Simulation summary

- exchange reaction SiHF3(g) + SiH4(g) → SiH2F2(g) + SiH3F(g): PBE0-D3(BJ)//ωB97X-D3(BJ) (remark: not checked against measurements) ΔH_rxn at 298 K 36.5 kJ mol⁻¹